[r2SCAN+rVV10] La- and F-doped o-ZrO₂ (Pca2₁), La on 12.5% of cation sites and F on 6.25% of anion sites, zero stress, one Zr₂₈La₄O₆₀F₄ SQS supercell, coherent switching, oxygen moving across the cation planes, Pbcm pathway (remark: this method missed its lab check; real films switch at far lower fields): forward-switching intrinsic E_c, from the steepest gradient of the energy–polarization path = 14.1 MV/cm, intrinsic coercive field from max. dE/dP along the path, backward switching = 12.5 MV/cm
[LDA] wurtzite GaN doped with 8.33% Lu on the cation sites, zero external stress, single Ga₄₄Lu₄N₄₈ SQS cell, concerted ferroelectric switching via layered hexagonal geometry (remark: the same calculation in r2SCAN+rVV10 missed its lab check; real films switch at far lower fields): forward-switching intrinsic E_c, from the steepest gradient of the energy–polarization path = 35.9 MV/cm, intrinsic coercive field from max. dE/dP along the path, backward switching = 36.0 MV/cm
[LDA] HfO₂ in space group Pca2₁ (No. 29), (111) film, biaxial strain ε = +1%, uniform switching, oxygen passing through the cation planes via the Pbcm structure (remark: the same calculation in r2SCAN+rVV10 missed its lab check; real films switch at far lower fields): forward-switching intrinsic E_c, from the steepest gradient of the energy–polarization path = 19.0 MV/cm, intrinsic coercive field from max. dE/dP along the path, backward switching = 19.0 MV/cm
[r2SCAN+rVV10] wurtzite GaN doped with 16.7% B on the cation sites, biaxially strained (+1%) (0001) film, single Ga₄₀B₈N₄₈ SQS, coherent polarization reversal through the layered hexagonal phase (remark: this method missed its lab check; real films switch at far lower fields): forward-switching intrinsic E_c, from the steepest gradient of the energy–polarization path = 36.5 MV/cm, intrinsic coercive field from max. dE/dP along the path, backward switching = 35.3 MV/cm
[r2SCAN] Hf₀.₅Zr₀.₅O₂:Ga (Pca2₁, 6.25% cation-site substitution, 1.56% of O sites vacant for charge balance), ε = +1% (biaxial), (111) film, Hf₁₅Zr₁₅Ga₂O₆₃ SQS supercell, uniform P reversal along the tetragonal-mediated path (remark: the same calculation in r2SCAN+rVV10 missed its lab check; the tetragonal structure is distorted; real films switch at far lower fields): forward-switching intrinsic E_c, from the steepest gradient of the energy–polarization path = 6.7 MV/cm, intrinsic coercive field from max. dE/dP along the path, backward switching = 3.7 MV/cm
[r2SCAN+rVV10] wurtzite GaN co-doped with Zn (16.7% of cation sites) and Hf (16.7% of cation sites), zero external stress, single Ga₃₂Zn₈Hf₈N₄₈ SQS cell, concerted ferroelectric switching via layered hexagonal geometry (remark: this method missed its lab check; real films switch at far lower fields): forward-switching intrinsic E_c, from the steepest gradient of the energy–polarization path = 24.2 MV/cm, intrinsic coercive field from max. dE/dP along the path, backward switching = 25.2 MV/cm
[r2SCAN] Hf₀.₅Zr₀.₅O₂:Sc (Pca2₁, 6.25% cation-site substitution, 1.56% of O sites vacant for charge balance), (001) film, -3% biaxial strain, Hf₁₅Zr₁₅Sc₂O₆₃ SQS cell, homogeneous polarization switching with polar and spacer layers interchanged (remark: the same calculation in r2SCAN+rVV10 missed its lab check; real films switch at far lower fields): forward-switching intrinsic E_c, from the steepest gradient of the energy–polarization path = 11.7 MV/cm, intrinsic coercive field from max. dE/dP along the path, backward switching = 11.5 MV/cm
[r2SCAN+rVV10] polar orthorhombic (Pca21) ZrO2 with Y on 6.25% of the cation sites and Nb on 6.25% of the cation sites, (001) film at 0% biaxial strain, one quasi-random Zr28Y2Nb2O64 cell, uniform polarization reversal with oxygen crossing the cation planes, through Pbcm (remark: this method missed its lab check; real films switch at far lower fields): forward-switching intrinsic E_c, from the steepest gradient of the energy–polarization path = 13.7 MV/cm, intrinsic coercive field from max. dE/dP along the path, backward switching = 13.7 MV/cm
[r2SCAN+rVV10] wurtzite AlN doped with 41.7% Sc on the cation sites, biaxially strained (+2%) (0001) film, single Al₂₈Sc₂₀N₄₈ SQS, coherent polarization reversal through the layered hexagonal phase (remark: this method missed its lab check; real films switch at far lower fields): forward-switching intrinsic E_c, from the steepest gradient of the energy–polarization path = 9.1 MV/cm, intrinsic coercive field from max. dE/dP along the path, backward switching = 9.3 MV/cm
[LDA] Pca2₁ Hf₀.₅Zr₀.₅O₂ with 6.25% Ti on the cation sites, ε = -3% (biaxial), (111) film, Hf₁₅Zr₁₅Ti₂O₆₄ SQS supercell, uniform P reversal along the tetragonal-mediated path (remark: the same calculation in r2SCAN+rVV10 missed its lab check; real films switch at far lower fields): forward-switching intrinsic E_c, from the steepest gradient of the energy–polarization path = 9.8 MV/cm, intrinsic coercive field from max. dE/dP along the path, backward switching = 8.5 MV/cm
[r2SCAN] wurtzite Al₀.₇₅Sc₀.₂₅N doped with 12.5% In on the cation sites, zero external stress, single Al₃₀Sc₁₂In₆N₄₈ SQS cell, concerted ferroelectric switching via layered hexagonal geometry (remark: the same calculation in r2SCAN+rVV10 missed its lab check; real films switch at far lower fields): forward-switching intrinsic E_c, from the steepest gradient of the energy–polarization path = 20.4 MV/cm, intrinsic coercive field from max. dE/dP along the path, backward switching = 20.1 MV/cm
[r2SCAN+rVV10] Hf₀.₅Zr₀.₅O₂:Mg (Pca2₁, 3.12% cation-site substitution, 1.56% of O sites vacant for charge balance), ε = -1% (biaxial), (001) film, Zr₁₆Hf₁₅MgO₆₃ SQS supercell, uniform P reversal along the tetragonal-mediated path (remark: this method missed its lab check; real films switch at far lower fields): forward-switching intrinsic E_c, from the steepest gradient of the energy–polarization path = 11.6 MV/cm, intrinsic coercive field from max. dE/dP along the path, backward switching = 10.5 MV/cm
[LDA] wurtzite AlN with Si on 18.8% of the cation sites and compensating vacancies on 6.25% of the cation sites, stress-free, one quasi-random Al36Si9N48 cell, uniform polarization reversal through the layered hexagonal structure (remark: the same calculation in r2SCAN+rVV10 missed its lab check; real films switch at far lower fields): forward-switching intrinsic E_c, from the steepest gradient of the energy–polarization path = 26.7 MV/cm, intrinsic coercive field from max. dE/dP along the path, backward switching = 27.2 MV/cm
[r2SCAN] HfO₂:Sr (Pca2₁, 3.12% cation-site substitution, 1.56% of O sites vacant for charge balance), ε = 0% (biaxial), (001) film, Hf₃₁SrO₆₃ SQS supercell, uniform P reversal along the tetragonal-mediated path (remark: the same calculation in r2SCAN+rVV10 missed its lab check; the tetragonal structure is distorted; real films switch at far lower fields): forward-switching intrinsic E_c, from the steepest gradient of the energy–polarization path = 17.2 MV/cm, intrinsic coercive field from max. dE/dP along the path, backward switching = 10.3 MV/cm
[LDA] ZrO₂:Yb (Pca2₁, 6.25% cation-site substitution, 1.56% of O sites vacant for charge balance), zero stress, single Zr₃₀Yb₂O₆₃ SQS cell, homogeneous polarization switching with polar and spacer layers interchanged (remark: the same calculation in r2SCAN+rVV10 missed its lab check; real films switch at far lower fields): forward-switching intrinsic E_c, from the steepest gradient of the energy–polarization path = 9.3 MV/cm, intrinsic coercive field from max. dE/dP along the path, backward switching = 7.9 MV/cm
[LDA] polar orthorhombic (Pca21) Hf0.5Zr0.5O2 with Nb on 12.5% of the cation sites and N on 6.25% of the anion sites, stress-free, one quasi-random Hf14Zr14Nb4O60N4 cell, uniform polarization reversal with oxygen crossing the cation planes, through Pbcm (remark: the same calculation in r2SCAN+rVV10 missed its lab check; real films switch at far lower fields): forward-switching intrinsic E_c, from the steepest gradient of the energy–polarization path = 16.4 MV/cm, intrinsic coercive field from max. dE/dP along the path, backward switching = 16.7 MV/cm
[r2SCAN] oxygen-deficient ferroelectric o-phase HfO₂ (Pca2_1), uncompensated, O-site vacancy fraction 3.12%, (111) film at -2% biaxial strain, Hf32O62 cell, uniform polarization reversal through the tetragonal structure (remark: the same calculation in r2SCAN+rVV10 missed its lab check; real films switch at far lower fields): forward-switching intrinsic E_c, from the steepest gradient of the energy–polarization path = 14.3 MV/cm, intrinsic coercive field from max. dE/dP along the path, backward switching = 14.5 MV/cm
[r2SCAN] Be/O co-substituted wurtzite Al₀.₆₇Sc₀.₃₃N (2.08% of cation sites Be, 2.08% of anion sites O), zero external stress, single Al₃₁Sc₁₆BeN₄₇O SQS cell, concerted ferroelectric switching via layered hexagonal geometry (remark: the same calculation in r2SCAN+rVV10 missed its lab check; real films switch at far lower fields): forward-switching intrinsic E_c, from the steepest gradient of the energy–polarization path = 13.4 MV/cm, intrinsic coercive field from max. dE/dP along the path, backward switching = 14.2 MV/cm
[r2SCAN] Pca2₁ ZrO₂ with 3.12% Te on the cation sites, zero stress, one Zr₃₁TeO₆₄ SQS supercell, coherent switching, oxygen moving across the cation planes, Pbcm pathway (remark: the same calculation in r2SCAN+rVV10 missed its lab check; real films switch at far lower fields): forward-switching intrinsic E_c, from the steepest gradient of the energy–polarization path = 15.2 MV/cm, intrinsic coercive field from max. dE/dP along the path, backward switching = 16.2 MV/cm
[r2SCAN+rVV10] Hf₀.₅Zr₀.₅O₂:Al (Pca2₁, 6.25% cation-site substitution, 1.56% of O sites vacant for charge balance), film orientation (111), biaxial strain +2%, one Hf₁₅Zr₁₅Al₂O₆₃ SQS, switching path: uniform, via Pbcm, oxygen through the cation planes (remark: this method missed its lab check; real films switch at far lower fields): forward-switching intrinsic E_c, from the steepest gradient of the energy–polarization path = 14.0 MV/cm, intrinsic coercive field from max. dE/dP along the path, backward switching = 16.2 MV/cm
[PBEsol] wurtzite AlN doped with 16.7% B on the cation sites, biaxially strained (-2%) (0001) film, single Al₄₀B₈N₄₈ SQS, coherent polarization reversal through the layered hexagonal phase (remark: the same calculation in r2SCAN+rVV10 missed its lab check; real films switch at far lower fields): forward-switching intrinsic E_c, from the steepest gradient of the energy–polarization path = 43.8 MV/cm, intrinsic coercive field from max. dE/dP along the path, backward switching = 43.6 MV/cm
[r2SCAN+rVV10] polar orthorhombic (Pca21) Hf0.25Zr0.75O2 with uncompensated vacancies on 3.12% of the O sites, stress-free, one quasi-random Zr24Hf8O62 cell, uniform polarization reversal through the tetragonal structure (remark: this method missed its lab check; real films switch at far lower fields): forward-switching intrinsic E_c, from the steepest gradient of the energy–polarization path = 13.0 MV/cm, intrinsic coercive field from max. dE/dP along the path, backward switching = 13.0 MV/cm
[r2SCAN+rVV10] Ge-doped polar orthorhombic (Pca2_1) Hf₀.₅Zr₀.₅O₂ with Ge on 3.12% of the cation sites and uncompensated vacancies on 1.56% of the O sites, zero stress, single Zr₁₆Hf₁₅GeO₆₃ SQS cell, homogeneous polarization switching with polar and spacer layers interchanged (remark: this method missed its lab check; another path to the same state is lower; real films switch at far lower fields): forward-switching intrinsic E_c, from the steepest gradient of the energy–polarization path = 16.1 MV/cm, intrinsic coercive field from max. dE/dP along the path, backward switching = 14.9 MV/cm
[r2SCAN] wurtzite AlN doped with 50% Sc on the cation sites, zero external stress, single Al₂₄Sc₂₄N₄₈ SQS cell, concerted ferroelectric switching via layered hexagonal geometry (remark: the same calculation in r2SCAN+rVV10 missed its lab check; real films switch at far lower fields): forward-switching intrinsic E_c, from the steepest gradient of the energy–polarization path = 4.8 MV/cm, intrinsic coercive field from max. dE/dP along the path, backward switching = 4.1 MV/cm
[r2SCAN+rVV10] Pca2_1 HfO₂:(Y,Ce) with 6.25% Y and 3.12% Ce on the cation sublattice and 1.56% charge-compensating V_O on the O sublattice, zero stress, one Hf₂₉Y₂CeO₆₃ SQS supercell, coherent switching, oxygen moving across the cation planes, Pbcm pathway (remark: this method missed its lab check; real films switch at far lower fields): forward-switching intrinsic E_c, from the steepest gradient of the energy–polarization path = 16.7 MV/cm, intrinsic coercive field from max. dE/dP along the path, backward switching = 19.6 MV/cm
[LDA] wurtzite AlN doped with 33.3% Sc on the cation sites, zero external stress, single Al₃₂Sc₁₆N₄₈ SQS cell, concerted ferroelectric switching via layered hexagonal geometry (remark: the same calculation in r2SCAN+rVV10 missed its lab check; real films switch at far lower fields): forward-switching intrinsic E_c, from the steepest gradient of the energy–polarization path = 8.3 MV/cm, intrinsic coercive field from max. dE/dP along the path, backward switching = 8.2 MV/cm
[PBEsol] wurtzite AlN with Sc on 27.1% of the cation sites, (0001) film at +1% biaxial strain, one quasi-random Al35Sc13N48 cell, uniform polarization reversal through the layered hexagonal structure (remark: the same calculation in r2SCAN+rVV10 missed its lab check; real films switch at far lower fields): forward-switching intrinsic E_c, from the steepest gradient of the energy–polarization path = 18.1 MV/cm, intrinsic coercive field from max. dE/dP along the path, backward switching = 17.8 MV/cm
[r2SCAN] Pca2_1 ZrO₂:(La,Y) with 3.12% La and 3.12% Y on the cation sublattice and 1.56% charge-compensating V_O on the O sublattice, zero stress, single Zr₃₀LaYO₆₃ SQS cell, homogeneous polarization switching with polar and spacer layers interchanged (remark: the same calculation in r2SCAN+rVV10 missed its lab check; real films switch at far lower fields): forward-switching intrinsic E_c, from the steepest gradient of the energy–polarization path = 7.6 MV/cm, intrinsic coercive field from max. dE/dP along the path, backward switching = 6.8 MV/cm
[r2SCAN+rVV10] ZrO₂ in space group Pca2₁ (No. 29), (111) film, biaxial strain ε = +1%, uniform switching, oxygen passing through the cation planes via the Pbcm structure (remark: this method missed its lab check; real films switch at far lower fields): forward-switching intrinsic E_c, from the steepest gradient of the energy–polarization path = 14.3 MV/cm, intrinsic coercive field from max. dE/dP along the path, backward switching = 14.3 MV/cm
[LDA] Pca2_1 ZrO₂:(Gd,Ge) with 6.25% Gd and 3.12% Ge on the cation sublattice and 1.56% charge-compensating V_O on the O sublattice, zero stress, one Zr₂₉Gd₂GeO₆₃ SQS supercell, coherent switching, oxygen moving across the cation planes, Pbcm pathway (remark: the same calculation in r2SCAN+rVV10 missed its lab check; real films switch at far lower fields): forward-switching intrinsic E_c, from the steepest gradient of the energy–polarization path = 18.0 MV/cm, intrinsic coercive field from max. dE/dP along the path, backward switching = 16.1 MV/cm
[LDA] wurtzite AlN doped with 8.33% Nd on the cation sites, zero external stress, single Al₄₄Nd₄N₄₈ SQS cell, concerted ferroelectric switching via layered hexagonal geometry (remark: the same calculation in r2SCAN+rVV10 missed its lab check; real films switch at far lower fields): forward-switching intrinsic E_c, from the steepest gradient of the energy–polarization path = 27.7 MV/cm, intrinsic coercive field from max. dE/dP along the path, backward switching = 27.4 MV/cm
[r2SCAN] oxygen-deficient ferroelectric o-phase HfO₂ (Pca2_1), uncompensated, O-site vacancy fraction 1.56%, (111) film at 0% biaxial strain, Hf32O63 cell, uniform polarization reversal with oxygen crossing the cation planes, through Pbcm (remark: the same calculation in r2SCAN+rVV10 missed its lab check; real films switch at far lower fields): forward-switching intrinsic E_c, from the steepest gradient of the energy–polarization path = 18.3 MV/cm, intrinsic coercive field from max. dE/dP along the path, backward switching = 18.9 MV/cm